Crystal, Space group, Functional, Computed Eg [eV]
ZrHgLi2F8, "I-4, no. 82", HSE06 hybrid DFT, 6.12